Computed values

r2SCAN meta-GGA gives a Zn atom (bonded to 4 O; 2.64 Å from the defect) at interstitial H (charge -1; as a hydroxyl; nearest metals Zn at 2.4 Å, Zn at 2.4 Å, Zn at 2.6 Å, Zn at 2.6 Å and Zn at 2.7 Å) in amorphous GaZnO_x (Ga/Zn = 1/5) (remark: such values missed their lab check; a learned potential made the glass; metals trap two of the electrons, and in HSE06 such forms are almost never as stable as charge +1; includes a lasting rearrangement of the glass; the sign means little, as η is near 1) a quadrupole coupling C_Q of ⁶⁷Zn of 25.1 MHz and a field-gradient asymmetry η of 0.96.
LAK on r2SCAN geometries predicts that a Zn atom (bonded to 4 O; 3.30 Å from the defect) at an O vacancy holding two H (charge 0; as two H on metals; the missing O was bonded to 2 In and 1 Ga; nearest metals Ga at 1.8 Å, In at 2.1 Å, In at 2.4 Å, Ga at 3.4 Å and Zn at 3.5 Å) in amorphous mixed oxide of indium, gallium and zinc in the atomic proportions 3:1:2 (remark: such values missed their lab check; a learned potential made the glass) has a quadrupole coupling C_Q of ⁶⁷Zn of 13.2 MHz.
HSE06 on r2SCAN geometries gives a Zn atom (bonded to 4 O at 1.95 to 2.01 Å) in amorphous mixed oxide of indium, gallium and zinc in the atomic proportions 4:2:3 (pristine structure from quench run 1) (remark: such values missed their lab check; a learned potential made the glass) a quadrupole coupling C_Q of ⁶⁷Zn of 9.9 MHz.
HSE06 on r2SCAN geometries predicts that a Zn atom (bonded to 4 O; to 5 O without the defect; 4.00 Å from the defect) at an O vacancy holding one H (charge +1; as H on metal; the missing O was bonded to 2 In and 1 Ga; nearest metals In at 2.0 Å, Ga at 2.0 Å, In at 2.1 Å, Ga at 3.0 Å and In at 3.5 Å) in amorphous InGaZnO4 of low density (5.24 g/cm³) (remark: such values missed their lab check; a learned potential made the glass) has a quadrupole coupling C_Q of ⁶⁷Zn of 23.0 MHz.
r2SCAN meta-GGA gives a Zn atom (with a share of the trapped electrons; neighbours O at 1.90, 1.95 and 2.03 Å; nearest metal Zn at 2.58 Å; 2.61 Å from the defect) at an O vacancy holding one H (charge -1; as H on metal; the missing O was bonded to 2 Ga and 2 Zn; nearest metals Ga at 1.8 Å, Ga at 2.2 Å, Zn at 2.4 Å, Zn at 2.6 Å and Zn at 2.9 Å) in amorphous mixed oxide of indium, gallium and zinc in the atomic proportions 1:3:6 (remark: such values missed their lab check; a learned potential made the glass; metals trap two of the electrons, and in HSE06 such forms are almost never as stable as charge +1) a quadrupole coupling C_Q of ⁶⁷Zn of 24.2 MHz and a field-gradient asymmetry η of 0.38.
HSE06 on r2SCAN geometries gives a Zn atom (bonded to 4 O and 1 H; to 4 O without the defect; 1.98 Å from the defect) at interstitial H (charge -1; as H on metal; nearest metals Zn at 1.6 Å, Zn at 2.0 Å, Zn at 2.5 Å, Zn at 2.7 Å and Zn at 3.1 Å) in amorphous mixed oxide of indium, gallium and zinc in the atomic proportions 1:1:4 (remark: such values missed their lab check; a learned potential made the glass; usually not the lowest form at this charge) a quadrupole coupling C_Q of ⁶⁷Zn of -14.3 MHz.
LAK on r2SCAN geometries predicts that a Zn atom (bonded to 4 O; 3.68 Å from the defect) at an O vacancy holding one H (charge +1; as H on metal; the missing O was bonded to 2 In and 2 Zn; nearest metals Zn at 2.0 Å, In at 2.2 Å, Zn at 2.2 Å, In at 2.3 Å and Ga at 3.7 Å) in amorphous mixed oxide of indium, gallium and zinc in the atomic proportions 5:1:6 (remark: such values missed their lab check; a learned potential made the glass) has a quadrupole coupling C_Q of ⁶⁷Zn of -17.4 MHz.
LAK on r2SCAN geometries gives a Zn atom (bonded to 4 O; 2.51 Å from the defect) at interstitial H (charge +1; as a hydroxyl; nearest metals Zn at 2.5 Å, Zn at 2.6 Å, In at 2.6 Å, In at 2.6 Å and Zn at 2.8 Å) in amorphous InZnO_x (In/Zn = 1/2) (remark: such values missed their lab check; a learned potential made the glass) a quadrupole coupling C_Q of ⁶⁷Zn of 29.0 MHz.
LAK on r2SCAN geometries predicts that a Zn atom (bonded to 4 O; 2.86 Å from the defect) at interstitial H (charge -1; as H on metal; nearest metals Zn at 1.8 Å, In at 1.9 Å, Zn at 2.9 Å, Ga at 3.0 Å and Zn at 3.2 Å) in amorphous In-Ga-Zn oxide (In:Ga:Zn = 1:1:2) (remark: such values missed their lab check; a learned potential made the glass; usually not the lowest form at this charge) has a quadrupole coupling C_Q of ⁶⁷Zn of -22.8 MHz.
r2SCAN with semicore states predicts that a Zn atom (bonded to 5 O at 2.02 to 2.22 Å) (the higher in coupling of 2 such) in amorphous mixed oxide of indium, gallium and zinc in the atomic proportions 4:1:1 (pristine structure from quench run 4) (remark: such values missed their lab check; a learned potential made the glass) has a quadrupole coupling C_Q of ⁶⁷Zn of 17.7 MHz.
r2SCAN meta-GGA predicts that a Zn atom (bonded to 4 O at 1.95 to 2.08 Å) in amorphous In-Ga-Zn oxide (In:Ga:Zn = 2:2:1) (defect-free, quenched sample 1) (remark: such values missed their lab check; a learned potential made the glass) has a quadrupole coupling C_Q of ⁶⁷Zn of 27.0 MHz and a field-gradient asymmetry η of 0.17.
LAK on r2SCAN geometries predicts that a Zn atom (bonded to 4 O at 1.93 to 2.09 Å) in amorphous mixed oxide of indium, gallium and zinc in the atomic proportions 2:1:2 (pristine structure from quench run 4) (remark: such values missed their lab check; a learned potential made the glass) has a quadrupole coupling C_Q of ⁶⁷Zn of -27.4 MHz.